Calculated properties

compound & space group & functional & result & measured \\
\hline
double perovskite bismuth nickel manganese oxide & P2$_{1}$/c, No. 14 & r2SCAN+U & 6s orbital population per Bi atom (occupied states) 1.8; occupied Bi 6s band centre relative to the VBM -8.64 eV; 6p orbital population per Bi atom (occupied states) 1.3; occupied Bi 6p band centre relative to the VBM -4.29 eV; 3d orbital population per Ni atom (occupied states) 8.2; occupied Ni 3d band centre relative to the VBM -3.43 eV & - \\
TaMn8Ru3 & P3m1 & r2SCAN & mean atoms-in-molecules (AIM) charge on Ta 1.02 e; mean atoms-in-molecules (AIM) charge on Mn 0.11 e; mean atoms-in-molecules (AIM) charge on Ru -0.63 e & - \\
Zr$_{2}$FeCoIr$_{2}$Al$_{2}$ & P$\bar{4}$m2, No. 115 & r2SCAN & K$_{0}$ 197 GPa & - \\
Pd$_{14}$AuGe & Amm2, No. 38 & r2SCAN & 4p orbital population per Ge atom (occupied states) 2.5; DOS-weighted average of E − E$_{F}$ over occupied Ge 4p states -4.44 eV & - \\
CsGaHP3O10 & Pca21 & r2SCAN + SOC & spin splitting ΔE$_{VB}$ 0.00 meV; spin splitting of the conduction band 0.00 meV & - \\
InRh2Te3 & P-3m1 & r2SCAN & imaginary part of the interband dielectric function at 3 eV 12; imaginary part of the interband dielectric function at 5 eV 6.8 & - \\
LaScAl & P4/nmm, No. 129 & r2SCAN & imaginary part of the interband dielectric function at 3 eV 12; imaginary part of the interband dielectric function at 5 eV 5.3 & - \\
Sc$_{2}$Rh$_{5}$ZnSi$_{2}$ & P4/mbm, No. 127 & r2SCAN & real relative permittivity (n² − k²) at 633 nm -2.8; optical dielectric constant (imaginary part, 633 nm) 19 & - \\
C2H9NO6P2 & P-1 & GW (G₀W₀@r2SCAN) & calculated direct gap E$_{g}$^dir 9.28 eV; quasiparticle weight at the valence band maximum 0.82; quasiparticle weight at the conduction band minimum 0.87 & - \\
LaFe$_{5}$P$_{3}$ & Cmcm, No. 63 & r2SCAN + SOC & MAE per unit volume 0.37 MJ/m³; E$_{MAE}$ 0.060 meV per magnetic atom; anisotropy field 0.83 T; hardness parameter κ 0.61; upper bound on (BH)_max 250 kJ/m³; spin magnetization μ₀M 1.12 T & - \\
Ba5Mg4Au4 & I4/m & r2SCAN & σ$_{abs}$/V for a small spherical nanoparticle in water at λ = 400–700 nm 31 μm²/μm³; σ$_{abs}$/V for a small spherical nanoparticle in water at λ = 700–1350 nm 5.4 μm²/μm³ & - \\
Ag2ZnSiS4 & Pc & r2SCAN & hole eff. mass (b direction) 0.93 m₀; hole eff. mass (2° from ab-plane normal) 1.1 m₀; hole effective mass at 2 degrees from the crystallographic a direction 1.6 m₀ & - \\
ZrRh$_{5}$In$_{4}$ & P4/mmm, No. 123 & r2SCAN & mean atomic volume 16.7 Å³ per atom & - \\
lead(II) telluride & I4/mmm, No. 139 & r2SCAN+rVV10 & calculated direct gap E$_{g}$^dir 0.91 eV; bandgap calculated with spin–orbit coupling (SOC) 0.00 eV & PbTe (Fm-3m): band gap 0.29 eV (bulk); PbTe (rocksalt, Fm-3m): smallest direct gap 0.32 eV (300 K) \\
MgCu$_{4}$Zn$_{8}$ & I4/m, No. 87 & r2SCAN & λ$_{dip}$ (reflectance) 740 nm; reflectivity at the dip 61 % & - \\
C$_{10}$H$_{10}$N$_{4}$ & P$\bar{1}$, No. 2 & r2SCAN+rVV10 & electron density-of-states effective mass 4.7 m₀; N$_{C}$ (300 K) 2.6e+20 cm^-3; energy separation to the next conduction band 0.26 eV; hole effective mass m$_{p}$* 2.2 m₀; DOS effective mass m*$_{DOS}$ (holes) 4.2 m₀; N$_{V}$ (300 K) 2.1e+20 cm^-3 & - \\
Sc$_{4}$SbPSe$_{2}$ & P2/m, No. 10 & r2SCAN & ρλ product along the least favorable axis 24.7 ×10⁻¹⁶ Ω m² & - \\
Pd$_{3}$Pt$_{4}$Sn & Pmma, No. 51 & r2SCAN & intraband plasma frequency 4.19 eV; RMS Fermi velocity 3.50 ×10⁵ m/s; ρ·λ 10.9 ×10⁻¹⁶ Ω m²; minimum plasma frequency 3.60 eV; plasma frequency along the direction where it is highest 4.69 eV; resistivity × MFP along the best axis 8.23 ×10⁻¹⁶ Ω m² & - \\
Zr$_{2}$Ir$_{2}$Ga & C2/c, No. 15 & r2SCAN & imaginary part of the interband dielectric function at 0.5 eV 65; imaginary part of the interband dielectric function at 0.75 eV 49; imaginary part of the interband dielectric function at 1 eV 41; imaginary part of the interband dielectric function at 1.25 eV 29; imaginary part of the interband dielectric function at 1.5 eV 24; imaginary part of the interband dielectric function at 2 eV 22 & - \\
In2SnI2Cl2 & Immm & r2SCAN+rVV10 shifted to the HSE06 gap & n$_{a}$(589 nm) 2.70; refractive index n$_{b}$ at 589 nm 2.72; refractive index at 589 nm for light polarized along c 3.64 & - \\
BaCaMg$_{2}$Si$_{2}$ & P$\bar{3}$m1, No. 164 & r2SCAN & mean atoms-in-molecules (AIM) charge on Ba 1.24 e; mean atoms-in-molecules (AIM) charge on Ca 1.28 e; mean atoms-in-molecules (AIM) charge on Mg 1.43 e; mean atoms-in-molecules (AIM) charge on Si -2.69 e & - \\
TaNi9Ga2 & P4/mmm & r2SCAN & Ta 5d partial density of states at the Fermi level per eV per Ta atom 0.12; Ni 3d partial density of states at the Fermi level per eV per Ni atom 0.58; Ga 4s partial density of states at the Fermi level per eV per Ga atom 0.026; Ga 4p partial density of states at the Fermi level per eV per Ga atom 0.093 & - \\
Ba$_{3}$Ga$_{3}$N$_{5}$ & P$\bar{1}$, No. 2 & r2SCAN & stiffness matrix element C$_{44}$ 54.5 GPa; stiffness matrix element C$_{55}$ 39.8 GPa; stiffness matrix element C$_{66}$ 30.9 GPa; stiffness matrix element C$_{14}$ -9.8 GPa; stiffness matrix element C$_{15}$ 7.8 GPa; stiffness matrix element C$_{16}$ -3.5 GPa & - \\
CsPuP$_{2}$S$_{7}$ & P2$_{1}$/c, No. 14 & r2SCAN+rVV10 & magnetic moment 0.45 Bohr magnetons per atom & - \\